Compound  Space group  System  expt.  Functional  Remark  Result
cubic aluminum monophosphide  -  +1.5% biaxial strain in the (001) plane  unstrained AlP (F-43m): zone-centre TO phonon 54.6 meV, or 440 cm⁻¹ (300 K)  RPBE  without LO-TO splitting  highest-frequency Γ mode without LO–TO splitting 413 1/cm
WSSe  P-6m2  -  -  PBE+D3(BJ)  -  atomic volume 18.6 A^3/atom
AlB2As3  P-3m1  at 3 GPa  -  PBE+D3(BJ)  -  (V − V_0)/V_0 -4.330 %
TiSiGeNbO8  I-4m2  -  -  revTPSS  -  calculated bandgap 0.00 eV